DFT results

Crystal  Space group  Method  Total magnetic moment per atom [Bohr magnetons per atom]
tetragonal MoO<sub>5</sub>P  P4/n  r2SCAN+rVV10  0.00